vdW-DF-cx run on Cd7SnS2Se6 in Cm, #8 finished: calculated highest occupied to lowest unoccupied eigenvalue gap = 0.000 eV
r2SCAN run on 3R-copper aluminum dioxide, platinum replacing aluminum, substitution level 1/16 finished: a = 2.869 Å, c = 16.97 Å, average distance from the impurity site to the 6 nearest atoms = 2.098 Å, relative variation of the volume per atom = 1.826 %
MGGAC run on CaHI, Sr substituting for Ca in a sheet, 12.5% Sr finished: conduction band minimum below the vacuum level = 2.4 eV
MS-PBEl run on (110) FeAuSb4 surface in P2/m, #10, 9.4 Å thick film (remark: doubtful: it includes the strain energy of another functional's geometry) finished: surface energy per unit area = 0.6 J/m^2
PBEsol+DMFT run on Co3PtNi2 in I41/amd, (001) surface, 10.5 Å film finished: largest persistent d-electron local moment in the paramagnet = 1.752 μ_B, maximum short-time (τ = 0) d-shell moment = 1.924 μ_B
PBEsol run on GeSi9C2 in Pmm2, #25, phosphorus replacing silicon (site 2 of 9), substitution level 1/36 finished: energy of substitution = -0.4 eV
r2SCAN run on Zr2S3 in C2/m, #12, neutral sulfur vacancy (site 2 of 2), 30-atom cell, S-rich growth conditions finished: E_f = 3.9 eV
PBEsol run on ZrPdIn2 in P4/mmm, neutral In interstitial, 32-atom cell, from the pure elements finished: E_f = 4.6 eV